Simulation summary

HISS predicts that the orthorhombic Ba2HgSbBi(100) surface [No. 36] (9.8 Å thin film) has an ionization energy of 4.03 eV.

DFT (LDA) predicts that the rhombohedral Sr2AsCl(11-20) surface [No. 166] (4.5 Å thin film) has an E_vac − E_CBM of 1.85 eV.

hybrid DFT (HSE06) predicts that a film, in (100) orientation, of Sr-Mg-Pt-Ga compound SrMg2PtGa (thickness ~9 Å, Si replacing the outermost Ga atoms) (remark: doubtful) has a density of states N(E) averaged over approximately EF ± 0.2 eV of 0.496 states/eV per atom.

rVV10 predicts that a two-dimensional crystal of monoclinic zirconium tantalum tin selenide ZrTaSnSe6 [No. 8] (2-layer-thick film) has a density of states N(E) averaged over approximately EF ± 0.2 eV of 0.299 states/eV per atom.

DFT (PBEsol) predicts that tetragonal strontium molybdenum nickel phosphide SrMoNiP2 [No. 119] has a unit-cell edge length a of 3.895 Å, a cell parameter along the c axis of 11.82 Å, a ρ_calc of 5.633 g/cm^3, a nearest-neighbor distance averaged over all atoms of 2.505 Å and a closest atom–atom distance of 2.323 Å.

HISS predicts that the (110) surface of Hf4MnRh3 [P4/mmm] (9.1 Å film) has a theoretical band gap Eg of 0.00 eV.

BEEF-vdW predicts that arsenic at the germanium position (AsGe) in tetragonal barium iridium germanide BaIrGe [No. 129] (1 out of 16) has a density of states N(E) averaged over approximately EF ± 0.4 eV of 0.565 states/eV per atom.

r2SCAN+SOC gives tungsten at the tantalum position (WTa) in a sheet of platinum tantalum selenide PtTa2Se6 (1 out of 6) (remark: doubtful) a WF of 5.01 eV.

PBEsol+D3(BJ) gives monoclinic GaHg2CuTeS3 [No. 8] (remark: doubtful: it includes the strain energy of another functional's geometry) a mixing energy relative to CuHg2GaS4 and CuHg2GaTe4 in the I-42m structure of 19.64 meV per atom.

DFT (LDA) predicts that a neutral titanium-site vacancy (VTi) (15-fold site) in monoclinic titanium zinc antimonide Ti10ZnSb5 [No. 5] (periodic cell with 32 atoms) (remark: doubtful: the average over energy may be far from the value at the Fermi level itself, and can even change the other way) has a density of states N(E) averaged over approximately EF ± 0.4 eV of 1.003 states/eV per atom.

DFT (r2SCAN) gives chromium at the aluminum position (CrAl) in wurtzite AlN (1 out of 36) a theoretical maximum bandgap in the neighbourhood of the Fermi energy of 1.485 eV and a theoretical energy of the lowest unoccupied state relative to the highest occupied state of 0.000 eV. Experiment gives undoped AlN (wurtzite, P63mc) a band gap of 6.28 eV (300 K).

PBEsol+DMFT predicts that Mn substituting for Al in TaCo2Al [Fm-3m] (1 in 8) has a largest persistent d-electron local moment in the paramagnet of 3.571 μ_B and a largest instantaneous d-shell magnetic moment of 3.726 μ_B.

DFT (PBEsol) gives the (100) surface of CdSe [Pmmn] (6.5 Å film) an E_vac − E_CBM of 4.28 eV. In the lab, CdSe (P63mc) shows an electron affinity of 4.95 eV (approximate value).

AM05 gives neutral antisite titanium on the copper sublattice (TiCu) in orthorhombic Ti-Cu-Al compound Ti2CuAl [No. 47] (periodic cell with 32 atoms) a density of states N(E) averaged over approximately EF ± 0.4 eV of 0.993 states/eV per atom.

PET-OMat-S (machine-learned potential) gives the tetragonal Fe-Pt-Pd compound Fe5Pt4Pd(110) surface [No. 123] (5.7 Å thin film) a γ_surf of 2.13 J/m2.

HSEsol gives indium at the iron position (InFe) in cubic Co-Fe-Al compound Co2FeAl [No. 225] (1 out of 8) a density of states N(E) averaged over approximately EF ± 0.4 eV of 0.355 states/eV per atom, a spin polarisation in the vicinity of the Fermi level of -20.78 %, a total spin moment ms of the cell of 39.3 μ_B and a maximum site-projected spin moment of 3.199 μ_B.